Computed values

1. hexagonal HfIrGa (P-62m), Mössbauer signal from 193Ir nuclei: r²SCAN average isomer shift relative to Ir metal 0.77 mm/s
2. rhombohedral Ca3Ir7B2 (R-3m), Mössbauer signal from 193Ir nuclei: r²SCAN average isomer shift relative to Ir metal 0.76 mm/s
3. CeIrSn (P-62m), 193Ir Mössbauer spectrum: r²SCAN average isomer shift relative to Ir metal 0.87 mm/s
4. tetragonal Ti2CrIr2AgAl2 (P-4m2), Mössbauer signal from 193Ir nuclei: r²SCAN average isomer shift relative to Ir metal 0.92 mm/s
5. Sc4Ir7Si6 (Im-3m), 193Ir Mössbauer spectrum: r²SCAN average isomer shift relative to Ir metal 0.20 mm/s
6. rhombohedral IrBi4 (R-3m), Mössbauer signal from 193Ir nuclei: r²SCAN+rVV10 average isomer shift relative to Ir metal -0.62 mm/s
7. Sc2VIr5B2 (P4/mbm), 193Ir Mössbauer spectrum: r²SCAN average isomer shift relative to Ir metal 0.35 mm/s
8. UIrGa (P-62m), 193Ir Mössbauer spectrum: r²SCAN average isomer shift relative to Ir metal 1.81 mm/s
9. monoclinic CrRuIr4 (C2/m), Mössbauer signal from 193Ir nuclei: r²SCAN average isomer shift relative to Ir metal 0.61 mm/s
10. TaNbIr2Ge2 (Pm), 193Ir Mössbauer spectrum: r²SCAN average isomer shift relative to Ir metal 1.28 mm/s
11. HoIrIn (P-62m), 193Ir Mössbauer spectrum: r²SCAN average isomer shift relative to Ir metal 1.09 mm/s
12. orthorhombic HfIr6Al5 (Immm), Mössbauer signal from 193Ir nuclei: r²SCAN average isomer shift relative to Ir metal -0.19 mm/s
13. tetragonal Ti4WIr3 (P4/mmm), Mössbauer signal from 193Ir nuclei: r²SCAN average isomer shift relative to Ir metal 1.30 mm/s
14. orthorhombic TiV4Ir5 (Pmma), Mössbauer signal from 193Ir nuclei: r²SCAN average isomer shift relative to Ir metal 1.27 mm/s
15. triclinic Ba2CuIr3O12 (P-1), Mössbauer signal from 193Ir nuclei: r²SCAN average isomer shift relative to Ir metal 0.58 mm/s
16. La2MnIr4Ga3 (P-4m2), 193Ir Mössbauer spectrum: r²SCAN average isomer shift relative to Ir metal 0.65 mm/s
17. monoclinic Hf2ZrFeIr2Al3 (Cm), Mössbauer signal from 193Ir nuclei: r²SCAN average isomer shift relative to Ir metal 1.79 mm/s
18. monoclinic RhIr2B2 (P21/m), Mössbauer signal from 193Ir nuclei: r²SCAN average isomer shift relative to Ir metal -0.53 mm/s
19. tetragonal TiMnIr6 (P4/mmm), Mössbauer signal from 193Ir nuclei: r²SCAN average isomer shift relative to Ir metal 0.59 mm/s
20. orthorhombic Ir5Ga (Cmmm), Mössbauer signal from 193Ir nuclei: r²SCAN average isomer shift relative to Ir metal -0.14 mm/s
21. hexagonal MoRhIr6 (P-6m2), Mössbauer signal from 193Ir nuclei: r²SCAN average isomer shift relative to Ir metal 0.31 mm/s
22. tetragonal Ca2Ir4CuGe3 (P-4m2), Mössbauer signal from 193Ir nuclei: r²SCAN average isomer shift relative to Ir metal 0.19 mm/s
23. La2CoIr3As4 (P-4m2), 193Ir Mössbauer spectrum: r²SCAN average isomer shift relative to Ir metal -0.12 mm/s
24. Sr2Ir2InSn3 (Cm), 193Ir Mössbauer spectrum: r²SCAN average isomer shift relative to Ir metal -0.08 mm/s